Computed values

DFT-LDA gives Ca2MnBiO6 (No. 12) (remark: not the ground state) a net magnetization of 0.30 μ_B/atom. PBEsol+SOC predicts that Ni7Al (No. 139) has a calculated electronic band gap of 0.00 eV. GGA-PBEsol predicts that Ca5Sc3 (No. 65) has a bulk elastic modulus of 26 GPa. HSEsol predicts that the (110) surface of CsAuC2 (P4/mmm) (10.0 Å film) (remark: doubtful: it includes the strain energy of another functional's geometry) has a specific surface energy of 0.13 J/m². HSE predicts that the (110) surface of Ca3FeN3 (Cmcm) (12.8 Å film) (remark: doubtful: it includes the strain energy of another functional's geometry) has a specific surface energy of 1.60 J/m². r²SCAN gives a (110)-oriented surface of Co3Cu (No. 123) (t_film = 5.2 Å) a density of electronic states g(E) within roughly 0.2 eV on either side of the Fermi level of 0.786 states/eV per atom, a degree of spin polarisation around EF of -60.87 % and a maximum site-projected spin moment of 2.022 μB. GGA-PBEsol gives Co_Fe in MnFe2Pt2Ni5 (No. 12) (1 of 6 replaced) a density of electronic states g(E) within roughly 0.4 eV on either side of the Fermi level of 1.061 states/eV per atom, a degree of spin polarisation around EF of -24.99 %, a net μ_spin per cell of 36.82 μB and a maximum site-projected spin moment of 3.153 μB. TM predicts that a (110)-oriented surface of MgSc2Ir (No. 123) (t_film = 8.8 Å) has a work function φ of 3.63 eV. DD-r²SCANH predicts that In5AlP2As4 (P3m1) has a calculated largest energy gap near the Fermi level of 1.013 eV and a calculated HOMO-LUMO energy gap ΔEHL of 1.013 eV. GGA-PBEsol gives V_In⁰ (site 3 of 6) in a sheet of In6Ga2TeSe7 (32-atom supercell) a work function φ of 5.41 eV. r²SCAN gives V_Ni⁰ (next to 6 Al and 6 Ni) in Ni2CuAl4 (No. 160) (28-atom supercell, referenced to the pure elements) a defect formation enthalpy ΔHf of 1.64 eV. HSE predicts that a (11-20)-oriented surface of HfZrC (No. 156) (t_film = 6.5 Å) has a calculated electronic band gap of 0.00 eV. HSEsol gives As_P in P2S3 (No. 31) (1 of 16 replaced) a calculated largest energy gap near the Fermi level of 3.208 eV and a calculated HOMO-LUMO energy gap ΔEHL of 3.208 eV. r²SCAN+D3(BJ) predicts that Ba_Sr (14-fold site) in Sr3Ag2 (No. 148) (11.1% Ba doping) has a density of electronic states g(E) within roughly 0.4 eV on either side of the Fermi level of 0.757 states/eV per atom. r²SCAN predicts that CaRhIrSn2 (No. 129) has a density of electronic states g(E) within roughly 0.4 eV on either side of the Fermi level of 0.485 states/eV per atom. optB86b-vdW gives Hf3WPd4Si4 (No. 6) a density of electronic states g(E) within roughly 0.4 eV on either side of the Fermi level of 0.466 states/eV per atom.